compound	space group	system	theory	remark	result	measured
orthorhombic Pa-Al compound PaAl4	#74	-	r²SCAN	-	volume per atom 18.9 Å^3/atom	-
alpha-copper iodate	-	-	r²SCAN+U+rVV10	-	volume per atom 14.1 Å^3/atom	-
tetragonal Y-Rh-In compound YRhIn5	#123	(112) face	RPBE	on (112), next to In and Y	RPBE activation energy for O2* dissociation 0.01 eV; RPBE energy of O2 fragments coadsorbed on neighboring sites -5.84 eV	-
Hf5Sb3	Pnma	-	r²SCAN+rVV10	-	magnetic moment per atom 0.00 μB/atom	-
tetragonal vanadium sulfide V5S4	#87	-	PBEsol	-	magnetic moment per atom 0.00 μB/atom	-
triclinic indium tin oxide In4Sn3O12	#2	(112) face	r²SCAN	-	ionization potential 7.02 eV	-
Cu2ZnSiS4	Pmn21	-	a calculation of effective masses (r²SCAN on HSE06+D3's structure, without spin-orbit coupling)	-	DOS effective mass of electrons mde 0.30 m_0; m*_DOS,h 1.37 m_0; average hole effective mass 1.14 m_0; minimum interband spacing to the next-higher band over near-edge electron states 0.30 eV; lightest principal electron mass 0.21 m_0; electron effective mass in the heaviest direction 0.41 m_0	-
K4CoMo3O12	P-1	-	r²SCAN+U	-	magnetic moment per atom 0.00 μB/atom	-
tetragonal neodymium gold germanide NdAu2Ge2	#139	-	r²SCAN	-	G 36 GPa; elastic modulus 98 GPa	-
Y5Sb4Se	Immm	-	r²SCAN+rVV10	-	incompressibility 69 GPa	-
CdI2-type hafnium disulphide	-	-	HSE06	-	calculated energy band gap 1.94 eV	band gap = 1.96 eV (n-type)
orthorhombic lanthanum aluminum telluride La3AlTe6	#36	-	r²SCAN+rVV10	-	G 18 GPa; elastic modulus 47 GPa	-